First-principles data

## grain-boundary Ta in fcc Cu (Σ9 asymmetric tilt, planes (111)/(-1-15), axis [1-10]), most stable solute configuration, Γ = 1/1.00 atoms/nm²
r²SCAN results
shortest Ta–Cu interatomic distance involving the solute: 2.56 Å
Bader charge of the Ta solute: 1.18 e
V_Vor(Ta solute): 13.3 Å3